HSE06+BSE run on AlAgGeS₄ (#82) finished: binding energy of the lowest Q = 0 exciton = 0.570 eV, optical gap (lowest bright exciton) = 3.194 eV, refractive index n at 589 nm with electron-hole interaction = 2.527
GGA-PBEsol run on Hf₃MgN₄ (#221), under +1.2% shear between [001] and [110] finished: minimum optical phonon frequency ω_min at the Γ point (imaginary modes negative) = 138.9 cm^-1
LDA run on Cu₂Pt₂AsPS₄ (#8), at 12 GPa finished: density of states N(E) averaged over approximately E_F ± 0.2 eV = 0.045 states/eV per atom
r2SCAN+D3(BJ)-ATM run on ZrLiRb₂OF₅ (#107) finished: static ε_r = 8.1
SCAN0 run on AlBP₂ (#156), uniaxial strain ε = +1% along [112̄0] finished: calculated bandgap energy = 2.00 eV
optB86b-vdW run on SnInAu (#131) finished: calculated bandgap energy = 0.00 eV
HSE run on MnP-type PdSi, -3.6% biaxial (100) strain at constant perpendicular cell length finished: calculated bandgap energy = 0.00 eV; vs observed: unstrained PdSi (B31, Pnma): band gap = 0 eV (a metal, no gap)
GGA-PBEsol run on HfZrGeN (P-6m2) (remark: without LO-TO splitting) finished: highest Γ-point phonon frequency = 539 cm^-1
HSE run on Ga₄Re₃MnSi₄ (#107), uniaxial strain ε = +1.5% along [110] finished: calculated bandgap energy = 0.79 eV
PBEsol+SOC run on barium monoferrite (Fe₂BaS₄) finished: maximum spin magnetic moment on a single atom = 2.890 μ_B, maximum on-site orbital magnetic moment (absolute value) = 0.042 μ_B
HSE run on GaPbTlH₆ (#156) finished: calculated bandgap energy = 2.06 eV
HSE12 run on B20 CrGe (P213) finished: calculated bandgap energy = 0.00 eV